{"formula": "tetragonal ScInN₂", "sg": "P4̄m2, tetragonal", "xc": "revPBE", "average electron effective mass [mₑ]": 0.28}